product complex in the Pt(CH₂CHCH₂)(SiH₃) + CH₃CHCH₂ silylation channel of the gas-phase Pt(CH₂CHCH₂)₂ + SiH₄ reaction, in the singlet electronic state
functional: ωB97X-D3(BJ)
entropy relative to the separated reactants at 298 K and 1 bar: -125.5 J/(mol K)
C···Si separation in the shorter of the additional bonds joining the reactants: 2.93 Å
MBO(C–Si) for the shorter additional inter-reactant bond: 0.17
length of the longer additional bond between the reactants (C-Si): 2.96 Å
C-Si Mayer bond index for the longer of the additional bonds between the reactant fragments: 0.13
Σq_Hirshfeld (atoms of reactant 1): 0.14 e

the product complex of the gas-phase ligand exchange SiHCl3 + Al(C2H5)3 → SiCl3CH2CH3 + AlH(C2H5)2, singlet
functional: ωB97X-D3(BJ)
entropy relative to the separated reactants at 298 K and 1 bar: -175.2 J/(mol K)
Cl–Al bond length (additional bond between the reactants): 2.65 Å
MBO(Cl–Al) for the additional bond between reactants 1 and 2: 0.25
Σq_Hirshfeld (atoms of reactant 1): 0.05 e

ligand-transfer intermediate in the gas-phase reaction ZrCl₄ + BH₃ → ZrHCl₃ + BH₂Cl, on the singlet surface, new bonds made with the old ones still present
functional: ωB97X-D3(BJ)
entropy relative to the separated reactants at 298 K and 1 bar: -137.2 J/(mol K)
Zr–B bond length (additional bond between the reactants): 2.41 Å
MBO(Zr–B) for the additional bond between reactants 1 and 2: 0.36
Zr–H bond length (additional bond between the reactants): 2.17 Å
MBO(Zr–H) for the additional bond between reactants 1 and 2: 0.22
Σq_Hirshfeld (atoms of reactant 1): 0.10 e

pre-reaction complex of the gas-phase protolysis Rh(CH₂CHCH₂)₃ + HCOOH → Rh(CH₂CHCH₂)₂(HCOO) + CH₃CHCH₂, in the singlet electronic state
functional: ωB97X-D3(BJ)
entropy relative to the separated reactants at 298 K and 1 bar: -158.8 J/(mol K)
Σq_Hirshfeld (atoms of reactant 1): 0.05 e

the reactant complex of the gas-phase ligand exchange MoO2I2 + SiH3N(CH3)2 → MoO2(N(CH3)2)I + SiH3I, singlet
functional: ωB97X-D3(BJ)
entropy relative to the separated reactants at 298 K and 1 bar: -199.4 J/(mol K)
Σq_Hirshfeld (atoms of reactant 1): -0.18 e

prereaction complex for the addition VOCl₃(g) + BH₃(g) → VH(BH₂O)Cl₃(g), in the singlet electronic state
functional: ωB97X-D3(BJ)
entropy relative to the separated reactants at 298 K and 1 bar: -147.6 J/(mol K)
V–B bond length (additional bond between the reactants): 2.19 Å
MBO(V–B) for the additional bond between reactants 1 and 2: 0.49
V–H bond length (additional bond between the reactants): 1.79 Å
MBO(V–H) for the additional bond between reactants 1 and 2: 0.36
Cl–B bond length (additional bond between the reactants): 1.80 Å

the product complex of the gas-phase ligand exchange WF6 + Al(CH3)2Cl → WClF5 + Al(CH3)2F, singlet
functional: ωB97X-D3(BJ)
entropy relative to the separated reactants at 298 K and 1 bar: -169.5 J/(mol K)
F–Al bond length (additional bond between the reactants): 1.83 Å
MBO(F–Al) for the additional bond between reactants 1 and 2: 0.55
Σq_Hirshfeld (atoms of reactant 1): -0.10 e

reactant complex of the gas-phase oxidative addition CoCp(CO) + N2H4 → Co(NH2)2Cp(CO), triplet state
functional: ωB97X-D3(BJ)
entropy relative to the separated reactants at 298 K and 1 bar: -143.7 J/(mol K)
Σq_Hirshfeld (atoms of reactant 1): -0.19 e
spin density summed over the first reactant's atoms: 1.95

the product complex of the gas-phase ligand exchange CoCl2 + Al(CH3)3 → Co(CH3)Cl + Al(CH3)2Cl, quartet
functional: ωB97X-D3(BJ)
entropy relative to the separated reactants at 298 K and 1 bar: -146.2 J/(mol K)
Cl–Al bond length (additional bond between the reactants): 2.30 Å
MBO(Cl–Al) for the additional bond between reactants 1 and 2: 0.60
Σq_Hirshfeld (atoms of reactant 1): 0.13 e
spin density summed over the first reactant's atoms: 2.84

product complex of the gas-phase oxygen transfer MoO2Cl2 + CO → MoOCl2 + CO2, in the singlet electronic state
functional: ωB97X-D3(BJ)
remark: spin-contaminated
entropy relative to the separated reactants at 298 K and 1 bar: -109.8 J/(mol K)
O-O bond length for the extra bond linking the two reactants: 2.32 Å
Mayer bond order of the additional O–O bond between the two reactants: 0.21
Σq_Hirshfeld (atoms of reactant 1): -0.27 e
magnitude of the net spin population on the first reactant's atoms: 0.00

entrance-channel complex of the gas-phase MoO₂I₂ + H → MoO₂I + HI abstraction, doublet state
functional: ωB97X-D3(BJ)
entropy relative to the separated reactants at 298 K and 1 bar: -91.5 J/(mol K)
Mo–H bond length (additional bond between the reactants): 1.81 Å
MBO(Mo–H) for the additional bond between reactants 1 and 2: 0.53
Σq_Hirshfeld (atoms of reactant 1): 0.00 e
spin density summed over the first reactant's atoms: 0.89

product complex of the gas-phase protolysis Cu(Me-amd) + HCl → CuCl + HMe-amd, singlet; HMe-amd: N,N'-dimethylacetamidine, Me-amd: N,N'-dimethylacetamidinate
functional: ωB97X-D3(BJ)
entropy relative to the separated reactants at 298 K and 1 bar: -149.2 J/(mol K)
Σq_Hirshfeld (atoms of reactant 1): 0.35 e

product complex of the gas-phase ligand exchange Ir(EtCp)(chd) + Al(CH3)3 → Ir(CH3)(chd) + Al(EtCp)(CH3)2, singlet; chd: 1,3-cyclohexadiene
functional: ωB97X-D3(BJ)
entropy relative to the separated reactants at 298 K and 1 bar: -194.5 J/(mol K)
Ir–Al bond length (additional bond between the reactants): 2.47 Å
MBO(Ir–Al) for the additional bond between reactants 1 and 2: 0.51
Σq_Hirshfeld (atoms of reactant 1): 0.19 e

the reactant complex of the gas-phase abstraction YCl3 + H → YCl2 + HCl, doublet
functional: ωB97X-D3(BJ)
entropy relative to the separated reactants at 298 K and 1 bar: -82.4 J/(mol K)
Y–H bond length (additional bond between the reactants): 2.22 Å
MBO(Y–H) for the additional bond between reactants 1 and 2: 0.38
Σq_Hirshfeld (atoms of reactant 1): -0.02 e
spin density summed over the first reactant's atoms: 0.50

reactant complex of the gas-phase reaction HfCp2Cl2 + HOSiH2OSiH2OH → Hf(OSiH2OSiH2OH)CpCl2 + CpH, singlet; path: direct proton transfer from the second OH; second reactant: a molecular model of a pair of neighbouring silanols; surface modeled: silica
functional: ωB97X-D3(BJ)
entropy relative to the separated reactants at 298 K and 1 bar: -191.5 J/(mol K)
Σq_Hirshfeld (atoms of reactant 1): 0.12 e

pre-reaction complex of the gas-phase protolysis Al(CH₃)₂Cl + HCOOH → Al(HCOO)(CH₃)Cl + CH₄, in the singlet electronic state
functional: ωB97X-D3(BJ)
entropy relative to the separated reactants at 298 K and 1 bar: -174.3 J/(mol K)
Cl–H bond length (additional bond between the reactants): 1.98 Å
MBO(Cl–H) for the additional bond between reactants 1 and 2: 0.20
Σq_Hirshfeld (atoms of reactant 1): -0.20 e